DFT results

| formula | space group | case | method | remark | calculated band gap [eV] | expt. |
|---|---|---|---|---|---|---|
| NiAgCuAl | Pmmm | +2% biaxial strain in the (001) plane | LAK | - | 0.00 | - |
| Hf3O18Y4Zr3 | Cm | at 2.5 GPa | DD-r2SCANH | - | 5.33 | - |
| C2H7N3Se2 | P-1 | - | HSE06+D3 | - | 2.01 | - |
| LaMnO3 | Imma | - | HSE06 | - | 0.00 | LaMnO3 (Pnma): band gap = 1.1 eV (approximate, p-type) |
| cubic KNbO3 | - | - | DD-r2SCANH | - | 3.29 | - |
| Au2HgSiS2Se2 | Fmm2 | - | revM11 | - | 4.84 | - |
| Au2CaGa2Sr | P-3m1 | uniaxial ε_[0001] = -3%, ε⊥ = 0 | OFR2 | - | 0.00 | - |
| Nb5WCo4 | P4/mmm | - | HSE06 | - | 0.00 | - |
| AuKO8S2 | P-1 | - | PBE0 | - | 4.24 | - |
| GePd4Pt4Si3 | I4mm | - | HSE06 | - | 0.00 | - |
| In3Na | Pm-3m | - | HSE06 | - | 0.00 | - |
| PbZnTe2 | R3m | +2% biaxial strain in the (0001) plane | DD-r2SCANH | - | 1.13 | - |
| Al2FeRh3 | P4/mmm | - | vdW-DF-cx+SOC | - | 0.00 | - |
| AlFeRu2 | Fm-3m | +1.6% isotropic strain within the (110) plane | HSE06 | not the ground state | 0.00 | - |
| Mg2O6Sn3Zn | Pm | - | TPSSh | - | 1.78 | - |
| HgS2V | Pmc21 | ferromagnetic configuration | rVV10 | - | 0.00 | - |